Calculated properties

| Compound | Space group | Theory | V/N [Å³ per atom] |
|---|---|---|---|
| SmMo6S8 | R-3 | r2SCAN | 18.4 |
| Ru6CaP4 | P-6m2 | r2SCAN | 13.9 |